Computed values

crystal & system & functional & remark & thermodynamic energy threshold E_thr at 0 K [eV] \\
\hline
the gas-phase ion-pair formation e⁻ + PH(NHMe)2 → PH(NHMe)⁻ + NHMe⁺ (rearranged) + e⁻ & - & ωB97M-V//ωB97X-D3(BJ) & not checked against measurements & 8.45 \\
gas-phase ion-pair formation e⁻ + Ir(iPr-amd)(CO)2 → Ir(CO)2⁻ + iPr-amd⁺ (rearranged) + e⁻ & iPr-amd: N,N'-diisopropylacetamidinato & B2GP-PLYP-D3(BJ)//ωB97X-D3(BJ) & not checked against measurements & 7.90 \\
gas-phase ion-pair formation e⁻ + PH2(tBu) → PH2⁻ + tBu⁺ + e⁻ & - & B2GP-PLYP-D3(BJ)//ωB97X-D3(BJ) & not checked against measurements & 8.31 \\
gas-phase dissociative electron attachment e⁻ + GeMe2 → GeMe⁻ + CH3 & - & B2GP-PLYP-D3(BJ)//ωB97X-D3(BJ) & not checked against measurements; a structure keeps a stray imaginary mode & 1.94 \\
gas-phase dissociative ionization e⁻ + AlMe(PH3) → AlMe⁺ + PH3 + 2 e⁻ & - & PBE0-D3(BJ)//ωB97X-D3(BJ) & not checked against measurements & 7.82 \\
dipolar dissociation (DD) channel e⁻ + CF₄ → F⁻ + [CF₃]⁺ + e⁻ (gas phase) & - & CCSD(T)//ωB97X-D3(BJ) & not checked against measurements & 11.25 \\
gas-phase dissociative ionization e⁻ + P2 → P⁺ + P + 2 e⁻ & parent molecule: diphosphorus & r2SCAN-D4//ωB97X-D3(BJ) & not checked against measurements & 15.44 \\
gas-phase DEA channel W(CO)₄(PH₃) + e⁻ → W(CO)₄⁻ + PH₃ & - & r2SCAN-D4//ωB97X-D3(BJ) & not checked against measurements & -0.53 \\
Br-atom loss on electron ionization of gaseous SiClBr (products: SiCl⁺ + Br + 2 e⁻) & - & r2SCAN-D4//ωB97X-D3(BJ) & not checked against measurements & 11.26 \\
the gas-phase dissociative electron attachment e⁻ + TiF4(AsH3) → TiF3(AsH3)⁻ + F & - & B2GP-PLYP-D3(BJ)//ωB97X-D3(BJ) & not checked against measurements & 4.81 \\
gas-phase dissociative ionization e⁻ + P(tBu)Cl2 → P(tBu)Cl⁺ + Cl + 2 e⁻ & - & CCSD(T)//ωB97X-D3(BJ) & not checked against measurements & 11.30 \\
electron-induced heterolysis of gas-phase Te(CF₃) into the Te anion and the CF₃ cation & - & PBE0-D3(BJ)//ωB97X-D3(BJ) & not checked against measurements & 9.28 \\
the gas-phase dissociative ionization e⁻ + MoCl(CO)3 → Mo(CO)3 + Cl⁺ + 2 e⁻ & - & ωB97M-V//ωB97X-D3(BJ) & not checked against measurements & 16.76 \\
the gas-phase dissociative electron attachment e⁻ + SiH2(C2H4) → SiH(C2H4) + H⁻ & - & CCSD(T)//ωB97X-D3(BJ) & not checked against measurements & 3.18 \\
gas-phase dissociative electron attachment e⁻ + MoO2Cl2(OMe2) → MoO2Cl2⁻ + Me2O & - & r2SCAN-D4//ωB97X-D3(BJ) & not checked against measurements & -1.97 \\
reaction HSO₂(g) + e⁻ → S(O)H(g) + O⁻(g) & - & PBE0-D3(BJ)//ωB97X-D3(BJ) & not checked against measurements & 2.44 \\